First-principles data

According to WC, Hf3Co6B3Si2Ge (Fmm2) (-2.25% biaxial strain in the (001) plane, other dimensions held) has a density of states within about 0.4 eV of the Fermi energy of 0.510 states/eV per atom.
According to N12, Lu4Sb2BiAs (R-3m) (R-3m order with 40% unlike pairs) has a density of states within about 0.4 eV of the Fermi energy of 0.191 states/eV per atom.
At the optB88-vdW level, Ag2NiSnS4 (I-4) shows a density of states within about 0.4 eV of the Fermi energy of 0.579 states/eV per atom and a largest local spin magnetic moment μ_spin of 0.710 Bohr magnetons.
According to rVV10, Sn3TaTeSe7 (Pm, no. 6) has a density of states within about 0.4 eV of the Fermi energy of 0.374 states/eV per atom.
At the r²SCAN level, Ag3ZrSe4 (Amm2, no. 38) shows a density of states within about 0.4 eV of the Fermi energy of 0.364 states/eV per atom.
At the GGA-PBEsol level, MoCu3 (Pmmn) shows a density of states within about 0.4 eV of the Fermi energy of 0.852 states/eV per atom.
In the lab, Co (P63/mmc) shows an ordered moment of 1.72 μB (for Co, 0 K, neutron diffraction). According to PBEsol+SOC, hcp cobalt (uudd state) has a density of states within about 0.4 eV of the Fermi energy of 1.577 states/eV per atom, a largest local spin magnetic moment μ_spin of 1.354 Bohr magnetons, a maximum absolute site-resolved orbital moment m_orb of 0.062 Bohr magnetons and an energy referenced to the solution from a parallel initial spin alignment of 114.0 meV per Co atom.
According to HSE, SnSTe (Cm, no. 8) has a density of states within about 0.4 eV of the Fermi energy of 0.173 states/eV per atom.
According to BEEF-vdW, Ba2MnN3 (P-1) (on the lattice of Ca2MnN3) has a density of states within about 0.4 eV of the Fermi energy of 0.327 states/eV per atom.
According to r²SCAN-L, dimanganese boride (Mn2B) (Fddd, no. 70) (strained +2.4% in shear between [001] and [100]) has a density of states within about 0.4 eV of the Fermi energy of 0.996 states/eV per atom.
At the r²SCAN level, Fe3Ir2PdNi6 (Pmm2, no. 25) (same cell size and shape as Fe3Co2PdNi6) shows a density of states within about 0.4 eV of the Fermi energy of 0.681 states/eV per atom, a spin polarization near the Fermi level of -28.02 % and a largest local spin magnetic moment μ_spin of 3.125 Bohr magnetons.
According to AM05, FeCo9Pt2 (P3m1) (+3% biaxial strain in the (11-20) plane) has a density of states within about 0.4 eV of the Fermi energy of 1.011 states/eV per atom, a spin polarization near the Fermi level of -61.39 % and a largest local spin magnetic moment μ_spin of 2.690 Bohr magnetons.
According to GGA-PBEsol, GaBiO2 (C2/m, no. 12) has a density of states within about 0.4 eV of the Fermi energy of 0.123 states/eV per atom.
At the HSE level, Nb4Mo8IrRh3 (Cm, no. 8) ((001) in-plane biaxial strain of +3%) shows a density of states within about 0.4 eV of the Fermi energy of 0.752 states/eV per atom, a strain energy per atom of 44.36 meV/atom and an average in-plane stress (σ_xx + σ_yy)/2 (tensile > 0) of 14.22 GPa.
According to GGA-PBEsol, ZrTiN2 (C2/m) has a density of states within about 0.4 eV of the Fermi energy of 0.385 states/eV per atom and a total energy with respect to the C2-ordered phase of -12.78 meV/atom.
At the LAK level, ScCrO4 (I4_1/amd, no. 141) (relaxed from I41/amd) shows a density of states within about 0.4 eV of the Fermi energy of 0.273 states/eV per atom, a spin polarization near the Fermi level of 99.94 % and a largest local spin magnetic moment μ_spin of 1.071 Bohr magnetons.